DFT results

Formula, Space group, System, Functional, WF [eV], observed
(101)-oriented orthorhombic Ta2Fe7 surface, Fmmm, -, r2SCAN, 4.30, -
(001)-oriented tetragonal YZrMn4Ge4 surface, P4/mmm, -, r2SCAN, 3.05, -
(10-12)-oriented hexagonal Zr3TlC2 surface, P63/mmc, -, r2SCAN, 3.25, -
(101)-oriented orthorhombic SrMg4Ag surface, Pmma, -, r2SCAN, 3.06, -
(10-11)-oriented rhombohedral SnSb3 surface, R-3m, -, r²SCAN+rVV10, 4.34, -
(111)-oriented tetragonal PbSn3 surface, P-4m2, -, r²SCAN+rVV10, 4.21, -
(100)-oriented cubic Ti2C surface, Fd-3m, -, r²SCAN+rVV10, 3.90, -
(110)-oriented orthorhombic Fe5Co surface, Cmmm, -, r2SCAN, 4.21, -
(101)-oriented monoclinic Mn2Ga2Ge surface, C2/m, -, r2SCAN, 4.38, -
(311)-oriented cubic MgAg2Cd surface, Fm-3m, -, r2SCAN, 3.96, -
(310)-oriented orthorhombic Cs4Au surface, Cmmm, -, r²SCAN+rVV10, 2.06, -
(10-11)-oriented trigonal LaAlSi2 surface, P-3m1, -, r2SCAN, 3.63, -
Zr2Ge, I4/mcm, (112) surface, LDA, 3.76, -
(011)-oriented orthorhombic NbPt surface, Pmma, -, r2SCAN, 4.53, -
(101)-oriented beta-Sn surface, -, -, r²SCAN+rVV10, 4.26, "Sn (β, tetragonal, I41/amd): work function 4.38 eV (photoelectric)"
(201)-oriented tetragonal Ti3Si surface, P42/n, -, r2SCAN, 3.67, -